Simulation summary

## Co1 Ta2 Zn1 (space group P4/mmm, #123)
PET-OMat-S (machine-learned potential) results
lowest q = 0 optical phonon frequency ν_opt (minus sign if imaginary): 93.25 1/cm

## H5 In1 Na2 (space group P4/mmm, #123)
PBEsol results
lowest q = 0 optical phonon frequency ν_opt (minus sign if imaginary): -448.9 1/cm

## FeCoF6 (space group R-3)
CHGNet 0.3.0 (machine-learned potential) results
lowest q = 0 optical phonon frequency ν_opt (minus sign if imaginary): 74.68 1/cm

## 4H-Ge (space group P63/mmc)
MACE-MPA-0 (machine-learned potential) results
lowest q = 0 optical phonon frequency ν_opt (minus sign if imaginary): 58.16 1/cm

## As4 Sn3 (space group P-43m, #215)
PBEsol results
lowest q = 0 optical phonon frequency ν_opt (minus sign if imaginary): 56.50 1/cm

## Br1 N3 O3 Ru1 (space group P63mc, #186)
rVV10 results
lowest q = 0 optical phonon frequency ν_opt (minus sign if imaginary): 31.05 1/cm

## tetrataenite (NiFe)
vdW-DF2 results
lowest q = 0 optical phonon frequency ν_opt (minus sign if imaginary): 166.0 1/cm

## C16H22O8 (space group P-1)
HSE06+D3(BJ) results
remark: doubtful: the cell isn't fully relaxed
lowest q = 0 optical phonon frequency ν_opt (minus sign if imaginary): 45.70 1/cm

## Bi1 Ga1 Hf2 Ni2 (space group P-4m2, #115)
PBEsol results
lowest q = 0 optical phonon frequency ν_opt (minus sign if imaginary): 75.71 1/cm

## cadmium(II) carbonate (space group R-3c, #167), at the lattice parameters of ZnCO3
PBEsol results
lowest q = 0 optical phonon frequency ν_opt (minus sign if imaginary): -144.6 1/cm
mean high-frequency relative permittivity: 3.525
n_∞ (orientational average): 1.877
linear birefringence (e-ray index minus o-ray index): -0.247
experimental value: unstrained CdCO3 (otavite, calcite type, R-3c): refractive index = 1.851 (at 589 nm, in the basal plane)

## Br6 Cd2 Sr1 (space group C2/m, #12)
SevenNet-l3i5+D3(BJ) (machine-learned potential) results
lowest q = 0 optical phonon frequency ν_opt (minus sign if imaginary): 21.78 1/cm

## bismuth selenide iodide (space group P21/m, #11)
SevenNet-0+D3(BJ) (machine-learned potential) results
remark: doubtful: it relaxed to a cell whose proportions differ from the given one's by over 8%
lowest q = 0 optical phonon frequency ν_opt (minus sign if imaginary): 29.91 1/cm

## Au4 Ca3 Nb1 (space group P4/mmm, #123)
PBEsol results
lowest q = 0 optical phonon frequency ν_opt (minus sign if imaginary): 36.98 1/cm

## Ag2 Cu4 Ni1 (space group R3m, #160)
PET-OMat-S (machine-learned potential) results
lowest q = 0 optical phonon frequency ν_opt (minus sign if imaginary): 38.19 1/cm

## Al1 Mn2 Sn1 (space group P4/mmm, #123)
MACE-MPA-0 (machine-learned potential) results
lowest q = 0 optical phonon frequency ν_opt (minus sign if imaginary): 121.5 1/cm

## C3 V2 Zr2 (space group C2/m, #12)
PET-OMAD-S (machine-learned potential) results
lowest q = 0 optical phonon frequency ν_opt (minus sign if imaginary): 187.1 1/cm

## Bi2 Cd2 Ge1 P2 Sn1 (space group C2, #5)
PET-OMat-S (machine-learned potential) results
lowest q = 0 optical phonon frequency ν_opt (minus sign if imaginary): 33.96 1/cm

## Hf2 Mo1 Pt1 (space group P4/mmm, #123)
optB88-vdW results
lowest q = 0 optical phonon frequency ν_opt (minus sign if imaginary): 76.13 1/cm

## Cd2 Hg1 S2 Se1 (space group R3m, #160)
Stillinger-Weber (force field) results
lowest q = 0 optical phonon frequency ν_opt (minus sign if imaginary): 54.75 1/cm

## Co2 F8 Ni1 Sr1 (space group P2/m, #10)
PBEsol results
remark: not the ground state
lowest q = 0 optical phonon frequency ν_opt (minus sign if imaginary): 34.14 1/cm

## Al5 Rh1 Ta1 (space group P4/mmm, #123)
PBEsol results
lowest q = 0 optical phonon frequency ν_opt (minus sign if imaginary): 122.3 1/cm

## B1 Ga1 N2 (space group R3m, #160)
PET-OMat-S (machine-learned potential) results
lowest q = 0 optical phonon frequency ν_opt (minus sign if imaginary): 108.9 1/cm

## F6 Na1 Rb1 Ru1 (space group P312, #149)
PBEsol results
lowest q = 0 optical phonon frequency ν_opt (minus sign if imaginary): 51.20 1/cm

## Cr1 Rb3 Se4 (space group I-43m, #217)
SevenNet-l3i5 (machine-learned potential) results
lowest q = 0 optical phonon frequency ν_opt (minus sign if imaginary): 37.71 1/cm